MoSi2 (I4/mmm), cleavage through a sheet of Ru on Mo sites in the (001) plane, C11b structure, 2.44 Ru per nm² or 1 per 4 primitive cells of the plane, neutral cell, cut between atomic planes 1.33 Å apart, with Si outermost on both sides by r2SCAN (remark: not checked against measurements) -> change in the rigid work of separation per Ru atom (from the pure crystal's) -0.77 eV, peak traction (in rigid separation) 34.8 GPa, relative change in the peak traction (from the pure crystal's) -1.5 %